Calculated properties

Formula  Space group  Method  Remark  Result
MgSn18S41  P1, no. 1  r2SCAN+rVV10  -  shear modulus 13 GPa; Young's modulus 32 GPa
hexagonal lutetium manganite  P63cm, no. 185  r2SCAN+U  the magnetic order is undecided  net moment 0.27 μB/atom